First-principles data

## Ag2Hg2Sc2TeS5 [P1]
r2SCAN results
remark: without LO-TO splitting
highest zone-center phonon: 359 cm-1

## ordered In0.5Al0.5Sb [Pmm2]
r2SCAN results
remark: without LO-TO splitting
highest zone-center phonon: 322 cm-1

## ordered Ba0.5Ca0.5As [P-6m2], uniaxial strain ε = +2% along [1-100]
SG4 results
remark: without LO-TO splitting
highest zone-center phonon: 222 cm-1

## V3Ag2 [I4/mmm]
r2SCAN results
remark: without LO-TO splitting
highest zone-center phonon: 304 cm-1

## ScAlN2 [R-3m], at 7.5 GPa
r2SCAN results
remark: without LO-TO splitting
highest zone-center phonon: 727 cm-1

## SrCaZnGa [F-43m]
HSEsol results
remark: without LO-TO splitting
highest zone-center phonon: 166 cm-1

## ZrPd2Au [I4/mmm], at p = 10 GPa
EAM (force field) results
remark: without LO-TO splitting
highest zone-center phonon: 222 cm-1

## Ga3AlAs4 [P3m1]
GFN1-xTB (tight binding) results
remark: without LO-TO splitting
highest zone-center phonon: 328 cm-1